rev-vdW-DF2 predicts that O(ads) on Mo(110) with an existing CO coverage of 10.7 nm⁻² (lateral cell area: 1.12 nm²) (remark: this method missed its lab check on clean surfaces) has a formation energy ΔEf with respect to gaseous H2O and H2 of -1.04 eV and a ΔE_ads relative to the clean surface (positive = weaker adsorption) of 0.79 eV.

optB88-vdW//rev-vdW-DF2 predicts that CH2C adsorbed on Si/Ti-terminated C54-TiSi2(131) (axes a < b < c) (remark: the same calculation in rev-vdW-DF2 missed its lab check) has a formation energy ΔEf with respect to gaseous CH4 and H2 of 1.68 eV.

DD-PBE0 gives interstitial O in amorphous Ga-Zn oxide (Ga:Zn = 1:2) (at a site where it rests at charge 0 as a peroxide ion, with O bonded to Ga at 1.90 Å, Zn at 2.08 Å, and O bonded to Zn at 1.92 Å, Zn at 1.98 Å, Fermi level at the conduction band minimum, against ½O2) (remark: a learned potential made the glass; not checked against measurements, and a related check on crystals missed; one site in one model) a formation energy in charge state 0 of 0.38 eV and a formation energy in charge state -2 of -2.73 eV.

r²SCAN gives F interstitial in amorphous In-Ga-O (In:Ga = 1:1) (site of a twofold-coordinated fluoride anion at charge -1, F–Ga and F–In distances of 1.97 and 2.24 Å respectively, Fermi energy at the conduction band edge, with respect to ½F2) (remark: a learned potential made the glass; not checked against measurements; one site in one model) a formation energy in charge state -1 of -3.14 eV.

HISS gives O vacancy in the vicinity of the a-InGa3Zn2O8/a-HfO2 interface (with the Fermi level at the a-InGa3Zn2O8 VBM and O2 molecules as reference state, 2.0 Å into a-HfO2 from interface 1, bonds to 3 hafnium and 1 zinc) (remark: one site in one model; a charge may be bound only by the small cell; not checked against measurements) a defect formation energy in charge state +1 of 1.38 eV.

HSE gives Cl on O's site in amorphous InGaZnO4 of low density (5.24 g/cm³) (at an O site originally bonded to Ga at 1.82 Å, Ga at 1.89 Å, Zn at 2.03 Å, Fermi level at the conduction band minimum, against ½Cl2 and ½O2) (remark: a learned potential made the glass; not checked against measurements; one site in one model) a formation energy in charge state +1 of 1.25 eV and a formation energy in charge state -1 of 1.79 eV.

rev-vdW-DF2 gives CCHCH2CCCHCHC on Ir(211) (remark: this method missed its lab check) a formation energy ΔEf with respect to gaseous CH4 and H2 of 7.10 eV.

optB88-vdW//rev-vdW-DF2 predicts that SiH(CH3)2 on Pt(111) (remark: the same calculation in rev-vdW-DF2 missed its lab check; some starts fell apart, so it may be short-lived) has a formation energy relative to CH4(g), SiH4(g) and H2(g) of -1.08 eV.

HISS gives N on O's site in amorphous In-Ga-Zn oxide (In:Ga:Zn = 1:4:1) (at an O site originally bonded to Ga at 1.82 Å, Zn at 1.96 Å, In at 2.08 Å, Fermi level at the conduction band minimum, against ½N2 and ½O2) (remark: a learned potential made the glass; not checked against measurements, and a related check on crystals missed; a single hole may be bound too weakly; one site in one model) a formation energy in charge state 0 of 4.55 eV.

r²SCAN predicts that interstitial F in a non-crystalline In-Ga-Zn mixed oxide (In:Ga:Zn = 2:1:2 by moles of metal) (site where it relaxes to a fluoride ion in the -1 charge state, d(F–Zn) = 2.18 Å, d(F–In) = 2.30, 2.45 Å, EF = EC, μ_F = ½E(F2)) (remark: a learned potential made the glass; not checked against measurements; one site in one model) has a formation energy in charge state -1 of -3.05 eV.

optB88-vdW//rev-vdW-DF2 gives Mo((CH3)3CN)2(N(CH3)2) adsorbed on Mo/N-terminated β-Mo2N(001) (remark: the same calculation in rev-vdW-DF2 missed its lab check; the program warned about an electronic state) an E_f (vs. Mo(s), CH4(g), NH3(g), H2(g)) of 3.72 eV.

r2SCAN+rVV10//rev-vdW-DF2 predicts that CH3CHCH adsorbed on Si-terminated t-MoSi2(112) (remark: the same calculation in rev-vdW-DF2 missed its lab check) has a formation energy ΔEf with respect to gaseous CH4 and H2 of 2.41 eV.